Within r²SCAN+rVV10, the band of the Si-H stretch of SiH bonded to three Si (3 modes per cell) at the reacting site after the step Si-H* + MoO2Cl2 → Si-MoO2Cl* + HCl on Si(111), with one H on each top Si atom (1.2 nm² cell) (remark: the product may have lower forms) is found to have an average length of the stretching bonds of 1.491 Å and a Cartesian interatomic force constant along the bond of 16.2 eV/Å².
Within PBEsol, the band of the O-H stretch of hydrogen-bonded OH bonded to two Hf (the lower in wavenumber of 2 such; one mode per cell) at the reacting site before the step (O)2HfCl2* + H2O → (O)2HfCl(OH)* + HCl (earlier: HfCl4 binds at O-H and loses Cl as HCl, then the grafted group loses Cl as HCl to another O-H) on hydroxylated monoclinic HfO2(-111) slab carrying 2.3 bridging and 2.3 terminal OH groups per square nanometer (supercell cross-section 1.3 nm²) is found to have an average length of the stretching bonds of 1.028 Å.